{"compound": "SrAlF5", "space_group": "P212121", "method": "DFT-r2SCAN", "main component Vzz of the EFG tensor at Sr [×10²¹ V/m²]": 3.18, "EFG asymmetry (Sr)": 0.67, "magnitude of CQ(Sr) [MHz]": 23.4, "Sr NQR frequency ν_NQR (highest line) [MHz]": 3.76, "main component Vzz of the EFG tensor at Al [×10²¹ V/m²]": -1.56, "EFG asymmetry (Al)": 0.07}
{"compound": "La2ZrPt3Ge4", "space_group": "P-4m2", "method": "DFT-r2SCAN", "main component Vzz of the EFG tensor at La [×10²¹ V/m²]": 4.71, "EFG asymmetry (La)": 0.62, "magnitude of CQ(La) [MHz]": 23.5, "La NQR frequency ν_NQR (highest line) [MHz]": 4.83, "main component Vzz of the EFG tensor at Zr [×10²¹ V/m²]": 1.50, "EFG asymmetry (Zr)": 0.00}
{"compound": "CsFe₄HC₁₃O₁₃", "space_group": "Cc", "method": "r2SCAN+rVV10", "main component Vzz of the EFG tensor at Cs [×10²¹ V/m²]": -6.28, "EFG asymmetry (Cs)": 0.66, "magnitude of CQ(Cs) [MHz]": 0.521, "Cs NQR frequency ν_NQR (highest line) [MHz]": 0.107, "main component Vzz of the EFG tensor at H [×10²¹ V/m²]": -0.72, "EFG asymmetry (H)": 0.65}
{"compound": "TiCuNaTeSe₂", "space_group": "P2₁/m", "method": "DFT-r2SCAN", "main component Vzz of the EFG tensor at Na [×10²¹ V/m²]": 0.44, "EFG asymmetry (Na)": 0.19, "magnitude of CQ(Na) [MHz]": 1.11, "Na NQR frequency ν_NQR (highest line) [MHz]": 0.560, "main component Vzz of the EFG tensor at Cu [×10²¹ V/m²]": -0.48, "EFG asymmetry (Cu)": 0.32}
{"compound": "Y₂SiP₄O₁₅", "space_group": "P2₁2₁2", "method": "DFT-r2SCAN", "main component Vzz of the EFG tensor at Y [×10²¹ V/m²]": 3.93, "EFG asymmetry (Y)": 0.62, "main component Vzz of the EFG tensor at Si [×10²¹ V/m²]": -0.90, "EFG asymmetry (Si)": 0.60}
{"compound": "CoMnTaTi", "space_group": "P4mm", "method": "DFT-r2SCAN", "main component Vzz of the EFG tensor at Ti [×10²¹ V/m²]": 0.05, "EFG asymmetry (Ti)": 0.00, "magnitude of CQ(Ti) [MHz]": 0.300, "Ti NQR frequency ν_NQR (highest line) [MHz]": 0.064, "main component Vzz of the EFG tensor at Ta [×10²¹ V/m²]": 6.39, "EFG asymmetry (Ta)": 0.00}
{"compound": "MnTl₂Na₂O₆", "space_group": "C2/m", "method": "DFT-r2SCAN", "main component Vzz of the EFG tensor at Na [×10²¹ V/m²]": -1.41, "EFG asymmetry (Na)": 0.13, "magnitude of CQ(Na) [MHz]": 3.55, "Na NQR frequency ν_NQR (highest line) [MHz]": 1.78, "main component Vzz of the EFG tensor at Tl [×10²¹ V/m²]": 17.7, "EFG asymmetry (Tl)": 0.14}
{"compound": "G-phase Fe₁₆Nb₆Si₇", "method": "DFT-r2SCAN", "main component Vzz of the EFG tensor at Nb [×10²¹ V/m²]": 2.52, "EFG asymmetry (Nb)": 0.00, "magnitude of CQ(Nb) [MHz]": 19.5, "Nb NQR frequency ν_NQR (highest line) [MHz]": 3.25}